First-principles data

| compound | system | functional | remark | result |
|---|---|---|---|---|
| bimolecular gas-phase insertion step SiF2 + SiH2I2 → SiHF2SiHI2 | - | PW6B95-D3(BJ)//ωB97X-D3(BJ) | the same calculation in ωB97M-V missed its lab check on activation energies | activation enthalpy ΔH‡ at 298 K for the singlet pathway from isolated reactants 90.8 kJ mol⁻¹ |
| gas-phase Ir(Me-amd)(CO)2 + H -> Ir(CH3NC(CH2)NCH3)(CO)2 + H2 | Me-amd: N,N'-dimethylacetamidinate | PW6B95-D3(BJ)//ωB97X-D3(BJ) | the same calculation in ωB97M-V missed its lab check on activation energies | Δ‡H at 298 K (doublet PES, referenced to separated reactants) 22.1 kJ mol⁻¹ |
| SiF2I2 + HI → SiFI3 + HF (gas-phase protonolysis) | - | r2SCAN-D4//ωB97X-D3(BJ) | the same calculation in ωB97M-V missed its lab check on activation energies | activation enthalpy ΔH‡ at 298 K for the singlet pathway from isolated reactants 161.0 kJ mol⁻¹ |
| gas-phase protolysis Rh(CH2CHCHCH2)Cp + PH3 → Rh(CH2CHCHCH2)(PH2) + CpH | - | PW6B95-D3(BJ)//ωB97X-D3(BJ) | the same calculation in ωB97M-V missed its lab check on activation energies; the saddle lies below the separated products | activation enthalpy ΔH‡ at 298 K for the singlet pathway from isolated reactants 125.2 kJ mol⁻¹ |
| Rh(OH)2F4 + H2O → Rh(OH)3F3 + HF (gas-phase protonolysis) | - | PW6B95-D3(BJ)//ωB97X-D3(BJ) | the same calculation in ωB97M-V missed its lab check on activation energies | activation enthalpy ΔH‡ at 298 K (quartet pathway, relative to isolated reactants) 44.4 kJ mol⁻¹ |
| the gas-phase oxygen transfer Ir(EtCp)(CO) + N2O → IrO(EtCp)(CO) + N2 | - | PBE0-D3(BJ)//ωB97X-D3(BJ) | the same calculation in ωB97M-V missed its lab check on activation energies; strong spin-orbit coupling is left out; a far lower saddle may exist | TS enthalpy relative to isolated reactants (triplet surface, T = 298 K) 48.0 kJ mol⁻¹ |
| gas-phase NH3 addition to W((CH3)3CN)2(N(CH3)2)2 forming W((CH3)3CNH)((CH3)3CN)(N(CH3)2)2(NH2) | - | r2SCAN-D4//ωB97X-D3(BJ) | not checked against measurements | activation enthalpy ΔH‡ at 298 K for the singlet pathway from isolated reactants 72.9 kJ mol⁻¹ |
| Al(CH3O)2(CH3) + CH3OH → Al(CH3O)3 + CH4 (gas-phase protonolysis) | - | ωB97M-V//ωB97X-D3(BJ) | this method missed its lab check on activation energies | activation enthalpy ΔH‡ at 298 K for the singlet pathway from isolated reactants -9.2 kJ mol⁻¹ |